First-principles data

Calculations on HfZrFe7 (Cm) with SCAN+rVV10 yield a near-Fermi-level density of states (DOS, window half-width ≈ 0.2 eV) of 0.592 states/eV per atom, a degree of spin polarisation around E_F of -12.14 % and a maximum spin magnetic moment on a single atom of 2.534 Bohr magnetons.
Calculations on La4Ge2SSe (Cmmm) (at 2 GPa) with PBEsol yield a near-Fermi-level density of states (DOS, window half-width ≈ 0.2 eV) of 0.310 states/eV per atom.
Calculations on Mn2Ti2CSi2 (I4/mmm) with r2SCAN yield a near-Fermi-level density of states (DOS, window half-width ≈ 0.2 eV) of 0.617 states/eV per atom, a degree of spin polarisation around E_F of 5.34 % and a maximum spin magnetic moment on a single atom of 1.508 Bohr magnetons.
With r²SCAN+SOC, we obtain for UZn2Ge2 (I4/mmm) a near-Fermi-level density of states (DOS, window half-width ≈ 0.2 eV) of 0.419 states/eV per atom, a maximum spin magnetic moment on a single atom of 2.218 Bohr magnetons and a largest absolute orbital contribution to an atom's magnetic moment of 1.303 Bohr magnetons.
Calculations on YScAu2Cd2 (P4/mmm) (-3% biaxial strain in the (110) plane) with vdW-DF3-opt1 yield a near-Fermi-level density of states (DOS, window half-width ≈ 0.2 eV) of 0.480 states/eV per atom.
With PBEsol, we obtain for ScNiBi2 (P4/nmm) (at 2 GPa) a near-Fermi-level density of states (DOS, window half-width ≈ 0.2 eV) of 0.623 states/eV per atom.
Calculations on Sn4SiGe3 (R3m) with PBEsol yield a near-Fermi-level density of states (DOS, window half-width ≈ 0.2 eV) of 0.135 states/eV per atom.
With r2SCAN, we obtain for AgIrCu2Al2 (Fmm2) (on the lattice of RuIrCu2Al2) a near-Fermi-level density of states (DOS, window half-width ≈ 0.2 eV) of 0.304 states/eV per atom.
Calculations on GaSnBi (I4mm) (-0.5% biaxial strain in the (100) plane) with mBEEF yield a near-Fermi-level density of states (DOS, window half-width ≈ 0.2 eV) of 0.485 states/eV per atom and an average band velocity magnitude at E_F of 11.32 10⁵ m/s.
Calculations on BaLaTi2N5 (P4/mmm) with WC yield a near-Fermi-level density of states (DOS, window half-width ≈ 0.2 eV) of 0.602 states/eV per atom.
Calculations on IrPt3 (P4/nmm) with r²SCAN-L yield a near-Fermi-level density of states (DOS, window half-width ≈ 0.2 eV) of 1.466 states/eV per atom.
Calculations on Sc4AlInSi4 (P4/m) (+2.25% shear strain between [110] and [001]) with PBEsol yield a near-Fermi-level density of states (DOS, window half-width ≈ 0.2 eV) of 0.356 states/eV per atom, a ΔE vs. the undeformed cell of 2.614 meV per atom and a σ_shear of 2.117 GPa.